Simulation summary

HfZrPd2Ge4 (P4mm) / r²SCAN+SOC / electronic density of states near the Fermi level (within about 0.4 eV) 0.510 states/eV per atom
PdSeS (P3m1) / rev-vdW-DF2 / calculated energy band gap 0.00 eV [lab value: PdSeS (PdS2 type): band gap = 0.65 eV]
ordered Ga0.75Al0.25P0.5As0.5 (Amm2), Sb replacing As, 1/8 substitution / r²SCAN+rVV10+SOC (remark: doubtful: it includes the strain energy of another functional's geometry) / energy of substitution 0.92 eV
ZnO (I4/m), (110) slab, 17.4 Å thick film / HSE / calculated energy band gap 2.93 eV [lab value: bulk ZnO (wurtzite, P63mc): band gap = 3.37 eV]